r²SCAN+rVV10 run on amorphous Ge39S22Sb12Se27 (remark: a learned potential made the glass) finished: average Born effective charge of Ge = 2.05 e, average Born effective charge of S = -2.25 e, average Born effective charge of Sb = 1.96 e, average Born effective charge of Se = -2.00 e
HSE06 run on amorphous O0.6La0.2Al0.2, missing O atom (VO), mean of the individual site values (remark: this method failed its lab check; a learned potential made the glass) finished: ε(1-/2-) − Ev = 4.91 eV, Ec − ε(1-/2-) = 0.36 eV, ε(2+/0) − Ev = 3.60 eV, Ec − ε(2+/0) = 1.67 eV, ε(0/2-) − Ev = 4.85 eV, Ec − ε(0/2-) = 0.42 eV